| formula | space group | system | functional | remark | net spin moment [Bohr magnetons per atom] |
|---|---|---|---|---|---|
| Ta2CrFeRu2 | No. 12 | - | PBEsol | - | 0.18 |
| LaLuRu2O6 | No. 146 | - | revTPSS | - | 0.20 |
| Fe2IrRh3Pt3 | No. 8 | - | r²SCAN | not the ground state | 0.93 |
| MnRh3O8 | No. 166 | - | LDA | - | 0.17 |
| Pd9Ni2Au | No. 123 | - | r²SCAN-L | - | 0.34 |
| Cu4MnTe3Se | No. 8 | - | AM05 | - | 0.34 |
| PuSe2 | P4/nmm | - | HISS | - | 1.65 |
| Hf6TiMnPd4 | No. 107 | +1.5% shear strain between [110] and [001] | PBEsol | not the ground state | 0.21 |
| MnFe3PtNi3 | No. 44 | +0.5% biaxial strain in the (001) plane | PBEsol | - | 1.55 |
| Hf3VFe4 | No. 123 | - | r²SCAN | doubtful | 0.29 |
| CuAl2O4 | Fd-3m | -1% uniaxial strain along [111] | PBEsol | - | 0.14 |
| Fe3Pd | No. 59 | - | PBEsol | - | 2.05 |